First-principles data

ordered Ge2.5Si0.5N4 (F-43m), neutral Ge vacancy (4-fold site), 28-atom simulation cell; PBE0; calculated width of the largest electronic gap close to EF: 1.964 eV; calculated E_gap (HOMO-LUMO): 1.629 eV
SiO2 (silicon(IV) oxide) (C2), neutral O vacancy (site 1 of 5), 24-atom simulation cell; DFT-PBEsol; mean outward relaxation of the nearest neighbours around the defect: -0.157 Å; maximum change in position of a host atom: 0.281 Å